Simulation summary

[PET-MAD-S 1.6 (machine-learned potential)] ZnCdHg2S3Se [No. 25]: heat of formation = -0.55 eV atom⁻¹
[GGA-PBEsol] Ag6AsPO8 [P23]: heat of formation = -0.82 eV atom⁻¹
[SevenNet-0 (machine-learned potential)] rhombohedral Bi2Se3 [No. 166], free-standing 2D crystal, 1 layer (remark: doubtful: it includes the strain energy of another functional's geometry): heat of formation = -0.40 eV atom⁻¹
[PBE+D3(BJ)] BaBiO2Br [I4mm]: heat of formation = -2.03 eV atom⁻¹
[MACE-MPA-0 (machine-learned potential)] MgSnZn6O8 [No. 8]: heat of formation = -1.61 eV atom⁻¹
[vdW-DF-cx] Fe2SeTe [No. 59] (remark: doubtful: it includes the strain energy of another functional's geometry): heat of formation = 0.12 eV atom⁻¹
[SevenNet-l3i5 (machine-learned potential)] InGaAl2N4 [No. 82]: heat of formation = -0.80 eV atom⁻¹
[SevenNet-0 (machine-learned potential)] PbSnO2 [P21/m] (remark: doubtful: it includes the strain energy of another functional's geometry): heat of formation = -1.26 eV atom⁻¹
[MACE-MPA-0 (machine-learned potential)] MgSnP2 [I-42d]: heat of formation = -0.33 eV atom⁻¹
[GGA-PBEsol] YAgW2O8 [No. 12]: heat of formation = -2.30 eV atom⁻¹
[PET-OMat-S (machine-learned potential)] Ti3Cr2N5 [No. 12]: heat of formation = -1.24 eV atom⁻¹
[r²SCAN] Zr3TaSi2Ge2 [No. 69] (remark: doubtful: it includes the strain energy of another functional's geometry): heat of formation = -0.46 eV atom⁻¹
[AM05] InGaSb2 [No. 156] (remark: doubtful: it includes the strain energy of another functional's geometry): heat of formation = -0.10 eV atom⁻¹
[rev-vdW-DF2] 2H-SnS2 [No. 164], free-standing 2D crystal, 1 layer: heat of formation = -0.44 eV atom⁻¹
[GGA-PBEsol] Zn6SeTe5 [No. 5]: heat of formation = -0.43 eV atom⁻¹
[GGA-PBEsol] Mg3SeO6 [R-3] (remark: doubtful): heat of formation = -2.06 eV atom⁻¹
[LDA] CoPdNi [No. 164] (remark: doubtful: it includes the strain energy of another functional's geometry): heat of formation = 0.12 eV atom⁻¹
[PET-OMat-S (machine-learned potential)] PdPtSi [No. 6]: heat of formation = -0.69 eV atom⁻¹
[GGA-PBE] Pd4Te7S [No. 146]: heat of formation = -0.26 eV atom⁻¹
[GGA-PBE] Mo6AlPt [No. 200]: heat of formation = -0.18 eV atom⁻¹
[LDA] Hf2ZrSSe5 [No. 8], free-standing 2D crystal, 1 layer (remark: doubtful: it includes the strain energy of another functional's geometry): heat of formation = -1.37 eV atom⁻¹
[optB88-vdW] CdI2-type HfS2: heat of formation = -1.80 eV atom⁻¹
[rev-vdW-DF2] In4Sb3N [No. 215]: heat of formation = 0.12 eV atom⁻¹
[optB88-vdW] naquite (FeSi) (remark: doubtful: it includes the strain energy of another functional's geometry): heat of formation = -0.37 eV atom⁻¹; vs experimental value: formation enthalpy -80.6 kJ/mol (298 K)